Simulation summary

Al<sub>3</sub>PAs<sub>2</sub> (P6<sub>3</sub>mc), (10-10) face, 10.3 Å thick layer by HSEsol => calculated lowest direct band-gap energy E<sub>dir</sub> 2.322 eV
Ag2SnSb (P21/m) by r²SCAN => a-axis lattice constant 6.266 Å, unit-cell edge length b 3.408 Å, lattice constant c 8.631 Å
CsCO<sub>3</sub> (R-3c) by r²SCAN => volume per atom 23.6 Å³ per atom
BaPtSnGe2 (I4mm), Ag substituting for Pt, 1 in 5 by HISS => N(E) within ~0.4 eV of E<sub>F</sub> 0.282 states/eV per atom
NbNiSn (P6<sub>3</sub>/mmc), neutral Sn vacancy defect, 36 atoms per supercell, pure elements as reference by DFT-LDA (remark: doubtful: it includes the strain energy of another functional's geometry) => defect formation energy 3.19 eV
Ba<sub>3</sub>GeO<sub>5</sub> (P-43m), Cs at the Ba position, 1 in every 12 substituted by MS-PBEl (remark: doubtful: it includes the strain energy of another functional's geometry) => substitutional energy 3.53 eV
KNaSmTaO<sub>5</sub> (P4/nmm) by PET-OMat-S+D3(BJ) (machine-learned potential) => volume per atom 14.9 Å³ per atom
Ir<sub>2</sub>Rh<sub>7</sub> (P-31m) by PET-OMat-S (machine-learned potential) => bulk modulus B<sub>0</sub> 264 GPa
In<sub>6</sub>Sn (R-3) by r²SCAN (remark: doubtful: it includes the strain energy of another functional's geometry) => E<sub>form</sub> 0.05 eV per atom
TiTa<sub>4</sub>NbC<sub>6</sub> (Pmm2), Mn at the Nb position, 1 in every 4 substituted by GGA-PBEsol => substitutional energy 2.48 eV
BiIn<sub>2</sub>Sb<sub>3</sub>Te<sub>9</sub> (P1), neutral Te vacancy defect (site 7 of 9), 30 atoms/cell by rVV10 => N(E) within ~0.4 eV of E<sub>F</sub> 0.333 states/eV per atom
NbSnS<sub>3</sub>Se (Pm) by DFT-LDA => calculated electronic band gap 0.00 eV